Calculated properties

Crystal & Case & Method & Remark & Change in the work of separation per area (solute on the TaN fracture surface) [J/m²] \\
\hline
Cl substituting for Si at the coincidence interface of B20 CoSi(001) with Ta-terminated WC-type TaN(0001) & A = 1.54 nm² per solute, coincidence lattice of 8:21 surface meshes, azimuthal rotation 0°, TaN strained by -0.5% and -1.5% & r2SCAN meta-GGA & this method missed its lab check; an idealized interface, with no sites tried inside the TaN; r2SCAN probably overstates its magnetism; the host has moments that may be an artifact; the interface was relaxed in a higher electronic state; the conductor would break within itself first & -0.42 \\